According to binary-encounter-Bethe (BEB) theory on G0W0 levels//ωB97X-D3(BJ), gaseous COS (name: carbonyl sulfide) (remark: not checked against measurements) has a rate coefficient for ionization by electron impact (Maxwell–Boltzmann distribution, k_BT_e = 2 eV) of 1.1e-16 m³/s, a rate coefficient for ionization by electron impact (Maxwell–Boltzmann distribution, k_BT_e = 3 eV) of 1e-15 m³/s, a rate coefficient for ionization by electron impact (Maxwell–Boltzmann distribution, k_BT_e = 5 eV) of 7.2e-15 m³/s and a rate coefficient for ionization by electron impact (Maxwell–Boltzmann distribution, k_BT_e = 10 eV) of 4e-14 m³/s.
At the HSE06 ΔSCF on r²SCAN geometries level, the C–F complex (CSi–FC) in 4H-silicon carbide (4H polytype, charge -1, on the C site with 4 Si at 1.88 to 1.90 Å and the Si site with 4 C at 1.89 to 1.90 Å, atom: C with 3 C at 1.61 to 1.62 Å, part of the defect) (remark: such values missed their lab check) shows a C 1s core-level shift with respect to the site-averaged pristine bulk value of 0.71 eV.